With MACE-MPA-0 (machine-learned potential), we obtain for MgCd2ZnO4 (space group Amm2) (-2.4% biaxial strain in the (001) plane) a volume per atom of 14.3 Å³ per atom.
With r2SCAN meta-GGA, we obtain for filled skutterudite CaOs4Sb12 a volume per atom of 24.2 Å³ per atom.